Relaxed structures from a DFT study of the reaction AsH3(g) + Cl* → AsH2* + HCl(g) (exchange with a surface group; the two bonds swap partners) at a surface Sn atom next to Ge on Cl-covered Ge(001)-2×1

They can include metastable forms and reference structures, such as a clean host or a free molecule. Learned potentials proposed many of the starting structures, and made any amorphous part.

A slab (AsCl16Ge111H35Sn), relaxed in r2SCAN+rVV10 with the first 64 atoms held:
164
Lattice="16.001 0 0 0 16.001 0 0 0 27.5" pbc="T T F"
H 2 0.829 6
H 6 0.829 6
H 10.001 0.829 6
H 14.001 0.829 6
H 2 3.171 6
H 6 3.171 6
H 10.001 3.171 6
H 14.001 3.171 6
H 2 4.829 6
H 6 4.829 6
H 10.001 4.829 6
H 14.001 4.829 6
H 2 7.171 6
H 6 7.171 6
H 10.001 7.171 6
H 14.001 7.171 6
H 2 8.83 6
H 6 8.83 6
H 10.001 8.83 6
H 14.001 8.83 6
H 2 11.172 6
H 6 11.172 6
H 10.001 11.172 6
H 14.001 11.172 6
H 2 12.83 6
H 6 12.83 6
H 10.001 12.83 6
H 14.001 12.83 6
H 2 15.172 6
H 6 15.172 6
H 10.001 15.172 6
H 14.001 15.172 6
Ge 2 2 7
Ge 6 2 7
Ge 10.001 2 7
Ge 14.001 2 7
Ge 2 6 7
Ge 6 6 7
Ge 10.001 6 7
Ge 14.001 6 7
Ge 2 10.001 7
Ge 6 10.001 7
Ge 10.001 10.001 7
Ge 14.001 10.001 7
Ge 2 14.001 7
Ge 6 14.001 7
Ge 10.001 14.001 7
Ge 14.001 14.001 7
Ge 0 2 8.414
Ge 4 2 8.414
Ge 8.001 2 8.414
Ge 12.001 2 8.414
Ge 0 6 8.414
Ge 4 6 8.414
Ge 8.001 6 8.414
Ge 12.001 6 8.414
Ge 0 10.001 8.414
Ge 4 10.001 8.414
Ge 8.001 10.001 8.414
Ge 12.001 10.001 8.414
Ge 0 14.001 8.414
Ge 4 14.001 8.414
Ge 8.001 14.001 8.414
Ge 12.001 14.001 8.414
Ge 4.026 0 9.821
Ge 7.97 -0.001 9.819
Ge 12.034 -0.001 9.817
Ge 15.977 0 9.821
Ge 4.026 4 9.823
Ge 7.978 4.003 9.826
Ge 12.025 4.002 9.826
Ge 15.974 4.001 9.823
Ge 4.029 7.999 9.828
Ge 7.972 7.999 9.825
Ge 12.024 7.998 9.829
Ge 15.973 8 9.825
Ge 4.024 12.002 9.82
Ge 7.974 12.002 9.821
Ge 12.029 12.001 9.821
Ge 15.978 12.002 9.82
Ge 10.003 15.996 11.142
Ge 2.001 0 11.161
Ge 1.999 4.001 11.162
Ge 10.002 4.014 11.175
Ge 1.999 8 11.164
Ge 9.994 7.995 11.172
Ge 2 11.998 11.163
Ge 10.002 11.996 11.157
Ge 5.997 0 11.305
Ge 14.006 0 11.305
Ge 6.001 3.998 11.306
Ge 14.002 4.001 11.309
Ge 6.004 8 11.319
Ge 14 7.999 11.313
Ge 5.997 12.005 11.3
Ge 14.006 12.004 11.301
Ge 2.001 2 12.537
Ge 10.002 1.99 12.516
Ge 1.996 6 12.541
Ge 1.997 9.999 12.544
Ge 9.987 9.999 12.537
Ge 2.002 14 12.536
Ge 10.004 14.003 12.523
Ge 9.991 6.009 12.578
Ge 5.999 1.997 12.762
Ge 14.006 1.998 12.759
Ge 6.001 5.989 12.771
Ge 13.998 5.997 12.773
Ge 5.998 10.014 12.759
Ge 14.006 10.008 12.757
Ge 5.998 14.003 12.76
Ge 14.006 14.002 12.76
Ge 0.089 1.999 14.08
Ge 3.912 2 14.081
Ge 8.096 1.97 14.059
Ge 11.91 1.993 14.054
Ge 8.071 5.939 14.117
Ge 0.085 6 14.089
Ge 3.912 5.996 14.079
Ge 11.917 6.003 14.109
Ge 0.083 10.002 14.089
Ge 3.916 10.005 14.079
Ge 8.076 10.045 14.073
Ge 11.913 10.011 14.051
Ge 0.091 14.001 14.079
Ge 3.912 14 14.08
Ge 8.091 14.02 14.06
Ge 11.916 14.005 14.066
Ge 0.74 -0.001 15.335
Ge 3.262 0 15.335
Ge 11.267 -0.001 15.324
Ge 8.743 3.937 15.335
Ge 0.74 3.998 15.339
Ge 3.261 3.999 15.337
Ge 11.272 3.975 15.335
Ge 0.753 8 15.336
Ge 3.264 8.001 15.322
Ge 0.74 12.002 15.339
Ge 3.262 12.001 15.338
Ge 8.741 12.036 15.306
Ge 11.259 12.006 15.314
Ge 8.749 15.994 15.326
Ge 11.429 8.033 15.403
Sn 8.721 8.008 15.595
Cl 12.676 8.143 17.161
Cl 12.111 3.833 17.315
Cl 7.925 3.881 17.328
Cl 8.024 12.027 17.335
Cl 11.976 11.988 17.343
Cl 8.002 15.987 17.343
Cl 12.01 15.976 17.342
Cl 0.003 -0.001 17.355
Cl 3.999 0 17.355
Cl 0.013 3.995 17.363
Cl 3.994 4 17.359
Cl 0.168 7.992 17.405
Cl 3.914 7.988 17.369
Cl 4.007 11.999 17.355
Cl 15.996 12.005 17.356
Cl 7.465 8.241 17.553
As 10.131 6.509 18.756
H 10.145 7.853 19.451
H 11.303 5.98 19.553
H 9.09 5.932 19.689

A slab (AsCl15Ge111H34Sn), relaxed in r2SCAN+rVV10 with the first 64 atoms held:
162
Lattice="16.001 0 0 0 16.001 0 0 0 27.5" pbc="T T F"
H 2 0.829 6
H 6 0.829 6
H 10.001 0.829 6
H 14.001 0.829 6
H 2 3.171 6
H 6 3.171 6
H 10.001 3.171 6
H 14.001 3.171 6
H 2 4.829 6
H 6 4.829 6
H 10.001 4.829 6
H 14.001 4.829 6
H 2 7.171 6
H 6 7.171 6
H 10.001 7.171 6
H 14.001 7.171 6
H 2 8.83 6
H 6 8.83 6
H 10.001 8.83 6
H 14.001 8.83 6
H 2 11.172 6
H 6 11.172 6
H 10.001 11.172 6
H 14.001 11.172 6
H 2 12.83 6
H 6 12.83 6
H 10.001 12.83 6
H 14.001 12.83 6
H 2 15.172 6
H 6 15.172 6
H 10.001 15.172 6
H 14.001 15.172 6
Ge 2 2 7
Ge 6 2 7
Ge 10.001 2 7
Ge 14.001 2 7
Ge 2 6 7
Ge 6 6 7
Ge 10.001 6 7
Ge 14.001 6 7
Ge 2 10.001 7
Ge 6 10.001 7
Ge 10.001 10.001 7
Ge 14.001 10.001 7
Ge 2 14.001 7
Ge 6 14.001 7
Ge 10.001 14.001 7
Ge 14.001 14.001 7
Ge 0 2 8.414
Ge 4 2 8.414
Ge 8.001 2 8.414
Ge 12.001 2 8.414
Ge 0 6 8.414
Ge 4 6 8.414
Ge 8.001 6 8.414
Ge 12.001 6 8.414
Ge 0 10.001 8.414
Ge 4 10.001 8.414
Ge 8.001 10.001 8.414
Ge 12.001 10.001 8.414
Ge 0 14.001 8.414
Ge 4 14.001 8.414
Ge 8.001 14.001 8.414
Ge 12.001 14.001 8.414
Ge 4.026 0 9.821
Ge 7.973 0 9.822
Ge 12.03 0 9.821
Ge 15.974 0 9.823
Ge 4.027 3.999 9.821
Ge 7.979 4.001 9.824
Ge 12.025 4.001 9.826
Ge 15.973 3.999 9.82
Ge 4.029 8 9.824
Ge 7.973 8.001 9.823
Ge 12.025 8 9.825
Ge 15.971 8.001 9.822
Ge 4.027 12.001 9.821
Ge 7.979 12.001 9.824
Ge 12.024 11.999 9.827
Ge 15.974 12.002 9.82
Ge 2 0 11.16
Ge 10.003 0 11.156
Ge 1.999 3.999 11.157
Ge 10.001 4.012 11.174
Ge 1.998 8 11.157
Ge 9.997 8.001 11.165
Ge 1.999 12.001 11.158
Ge 10 11.989 11.175
Ge 5.997 0 11.305
Ge 14.001 0 11.309
Ge 6.002 3.997 11.302
Ge 14.003 3.999 11.306
Ge 6.001 8 11.311
Ge 14 8.001 11.311
Ge 6.002 12.004 11.302
Ge 14.003 12.002 11.306
Ge 2 2 12.535
Ge 10.003 1.999 12.534
Ge 1.994 5.999 12.531
Ge 1.995 10.001 12.532
Ge 2 14 12.536
Ge 10.002 14.003 12.535
Ge 9.995 6.016 12.557
Ge 9.994 9.986 12.559
Ge 5.998 1.998 12.76
Ge 14.001 2 12.764
Ge 6.004 5.991 12.757
Ge 14.002 5.997 12.763
Ge 6.005 10.01 12.758
Ge 14.003 10.005 12.763
Ge 5.998 14.003 12.761
Ge 14.001 14 12.764
Ge 0.089 2 14.077
Ge 3.911 2.001 14.078
Ge 8.087 1.979 14.072
Ge 11.913 2.001 14.081
Ge 0.089 6.001 14.083
Ge 3.913 5.993 14.061
Ge 8.075 5.988 14.089
Ge 11.92 6.013 14.082
Ge 0.089 9.999 14.084
Ge 3.914 10.007 14.061
Ge 8.074 10.011 14.093
Ge 11.921 9.991 14.082
Ge 0.09 14 14.078
Ge 3.912 14.001 14.079
Ge 8.087 14.022 14.073
Ge 11.913 14.001 14.08
Ge 0.739 0 15.332
Ge 3.26 0.001 15.333
Ge 8.746 0 15.336
Ge 11.266 0.001 15.336
Ge 0.739 3.999 15.334
Ge 3.26 4.003 15.33
Ge 8.733 3.98 15.297
Ge 11.255 4.006 15.323
Ge 0.758 8 15.338
Ge 3.278 8 15.303
Ge 0.741 12 15.335
Ge 3.262 11.998 15.33
Ge 8.733 12.02 15.298
Ge 11.255 11.997 15.323
Ge 11.344 8.002 15.384
Sn 8.668 7.999 15.673
Cl 7.985 4.044 17.327
Cl 4.069 7.998 17.311
Cl 12.346 8.002 17.301
Cl 4.01 11.985 17.35
Cl 7.987 11.96 17.329
Cl 0.002 0.001 17.353
Cl 3.997 0.002 17.354
Cl 8.002 0.004 17.355
Cl 12.002 0.004 17.358
Cl 4.003 4.011 17.35
Cl 11.946 4.024 17.364
Cl 15.998 3.997 17.354
Cl 0.103 7.997 17.385
Cl 0.002 12.001 17.355
Cl 11.956 11.992 17.36
As 7.953 7.993 18.185
H 9.025 6.943 18.436
H 8.959 9.111 18.421
